Computed values

Task: estimate the RPBE result for the (010) surface of Ca4InBi [Pmc21] (remark: relaxed again to a volume 8% larger than its try's).
Answer: nitrogen adsorption energy calculated with the RPBE functional -0.53 eV

Task: estimate the r2SCAN+rVV10 result for monoclinic Ca4GeSeS4 [No. 12].
Answer: computed band gap E_g 0.67 eV

Task: estimate the DFT-r2SCAN result for rhombohedral PdZr8As3Te9 [No. 166].
Answer: computed band gap E_g 0.00 eV

Task: estimate the DFT-r2SCAN result for BaGaThTiN3 [Cmcm].
Answer: bulk elastic modulus 90 GPa

Task: estimate the r2SCAN+rVV10 result for tetragonal Hf9PdZn3Pb [No. 99].
Answer: net magnetization 0.00 μ_B/atom

Q: What does DFT-PBEsol give for hexagonal VW3C4 [No. 194]?
A: The V/N is 10.0 Å^3/atom.

Q: What does DFT-r2SCAN give for monoclinic K2Sc12Ge3PS11 [No. 5]?
A: The density is 3.27 g/cm^3, the energy above the convex hull of competing phases is 10 meV atom⁻¹, the cohesive energy is 5.22 eV/atom and the DOS(E_F) is 0.11 per eV per atom.

Q: What does RPBE give for tetragonal Ni2Cu2Zn3Ge(110) [No. 123] (remark: on (110), next to Cu and Ni)?
A: The activation barrier E_a for dissociating gaseous H2 on the surface, calculated with the RPBE functional is 0.47 eV, the RPBE transition-state energy for H2 dissociation is 0.47 eV and the RPBE dissociative adsorption energy of H2 (adjacent fragments) is 0.19 eV.

Task: estimate the DFT-HSE06 result for monoclinic PrTh5H3Se10 [No. 11] (remark: 4f levels left out).
Answer: computed minimum direct band gap 1.60 eV

Q: What does DFT-r2SCAN give for VWSb [P4/nmm]?
A: The rigidity modulus is 33 GPa and the elastic modulus (E) is 87 GPa.

Task: estimate the DFT-r2SCAN result for orthorhombic Cs3W2Si2N8(100) [No. 25] (remark: perhaps lowered by a distortion).
Answer: surface energy γ 0.72 J m⁻²

Q: What does DFT-r2SCAN give for tetragonal Eu3GaO(110) [No. 127]?
A: The surface energy γ is 0.69 J m⁻².

Task: estimate the r2SCAN with spin-orbit coupling, by independent particles and with the shift to G0W0's gap, at 589 nm result for monoclinic HfW3Cl10 [No. 12] (gap: G0W0, wavelength: 589, thickness: 500).
Answer: refractive index at 589 nm including spin-orbit coupling (for photon energies below the direct gap) 2.08 and SOC-included birefringence at 589 nm (if the photon energy is less than the direct gap) 0.014

Q: What does DFT-HSE06 give for tetragonal SnSO4 [No. 141]?
A: The computed minimum direct band gap is 5.27 eV, the computed fundamental gap including spin–orbit effects is 5.17 eV, the density is 4.09 g/cm^3 and the energy above the convex hull of competing phases is 90 meV atom⁻¹.
When SnSO4 (Pnma) is measured, the density is 4.15 g/cm³ (experimental, not X-ray).

Q: What does DFT-r2SCAN give for monoclinic Lu7ThV8O24 [No. 6]?
A: The rigidity modulus is 80 GPa and the elastic modulus (E) is 212 GPa.

Q: What does DFT-r2SCAN give for triclinic Sc4Ta2C5 [No. 1]?
A: The V/N is 13.3 Å^3/atom.